Calculated properties

Task: estimate the DFT-r2SCAN result for Al on Hf's site next to interstitial Li in monoclinic HfO2 in P21/c (charge 0).
Answer: q_Bader(O) for one atom 3.0 Å from the defect center -1.34 e, q_Bader(Hf) for one atom 3.1 Å from the defect center 2.63 e, q_Bader(Hf) for one atom 3.3 Å from the defect center 2.65 e, q_Bader(Hf) for one atom 3.4 Å from the defect center 2.64 e, average net Bader charge of 2 hafnium atoms at a distance of 3.5 Å from the defect centre 2.64 e and q_Bader(Hf) for one atom 3.8 Å from the defect center 2.63 e

Task: estimate the r2SCAN+rVV10 result for an adsorbed cobalt cluster of 6 atoms on clean RuAl(110) (most stable configuration found, no reaction with the surface) (remark: this method missed its lab check; the program warned about an electronic state; the slab's magnetism may be an artefact; a cluster changed between flat and heaped in this method).
Answer: E_b = [n E_adatom/slab − E_cluster/slab − (n − 1) E_slab]/n 0.37 eV, detachment energy of one atom to an isolated adatom 0.62 eV, energy released per atom on forming the adsorbed cluster from free gas-phase atoms (positive if exothermic) 4.38 eV and fragmentation energy, N → 3 + 3 atoms, both fragments adsorbed 1.36 eV

Task: estimate the LAK ΔSCF on r2SCAN geometries result for an In atom (with a share of the trapped electrons; neighbours O at 2.07, 2.13 and 2.13 Å; H at 2.34 Å; nearest metal In at 2.97 Å; 1.66 Å from the defect) at an O vacancy with one H 3.6 Å away (charge -1; as H on metal; the missing O was bonded to 3 In and 1 Zn; the metals nearest to the vacant site are In at 1.7 Å, In at 2.0 Å, In at 2.3 Å, In at 3.5 Å and In at 3.9 Å) in amorphous In-Ga-Zn oxide (In:Ga:Zn = 10:1:1) (remark: not checked against measurements; a learned potential made the glass; it may ionize in a larger cell; metals trap two of the electrons, and in HSE06 such forms are almost never as stable as charge +1; without the cell's charged background, about 0.2 eV higher per unit of positive charge).
Answer: ΔBE(In 3d) relative to the In mean in the defect-free film -0.32 eV

Task: estimate the binary-encounter-Bethe (BEB) theory on G0W0 levels//ωB97X-D3(BJ) result for gaseous MoCl5(NMe3) (name: pentachloro(trimethylamine)molybdenum) (remark: not checked against measurements).
Answer: total electron-impact ionization cross section at 10 eV 0.0629 Å², total electron-impact ionization cross section at 12 eV 1.16 Å², total electron-impact ionization cross section at 15 eV 5.28 Å², total electron-impact ionization cross section at 20 eV 13.4 Å², total electron-impact ionization cross section at 30 eV 24.4 Å² and total electron-impact ionization cross section at 50 eV 32.9 Å²